Computed values

[r2SCAN meta-GGA] cubic AgCaAsS3 (space group #198): net spin moment = 0.00 μB per atom
[r2SCAN meta-GGA] monoclinic Sn4Pt9Rh15 (space group #12): volume per atom = 15.0 Å³/atom
[r2SCAN meta-GGA] NaAl3 (space group P63/mmc): net spin moment = 0.00 μB per atom
[r2SCAN meta-GGA] rhombohedral SrPoO3 (space group #148), elements: metals: minimum swap energy ΔE_swap over pairs of unlike atoms = 0.38 eV
[r2SCAN meta-GGA] Ca2Y4NiGaGe4 (space group P21/m): net spin moment = 0.08 μB per atom
[r2SCAN meta-GGA] hexagonal V2Ti3Si3 (space group #193): net spin moment = 0.00 μB per atom
[r2SCAN meta-GGA] Ti3B8O6N8 (space group P-1): volume per atom = 9.9 Å³/atom
[HSE06 hybrid DFT] Cu2HgGeTe2S2 (space group Fmm2): computed minimum direct energy gap = 0.57 eV, computed band-gap energy (incl. SOC) = 0.38 eV
[GGA-PBEsol] orthorhombic Ga2Ti5 (space group #74): ΔH_f = -0.36 eV atom⁻¹
[r2SCAN meta-GGA] monoclinic ZnPd2Si (space group #4): volume per atom = 14.1 Å³/atom
[r2SCAN+rVV10] monoclinic Mo3AlSi2ON8H3 (space group #8): ΔH_f = -1.06 eV atom⁻¹
[r2SCAN meta-GGA] monoclinic Bi4RhNi (space group #10): incompressibility = 85 GPa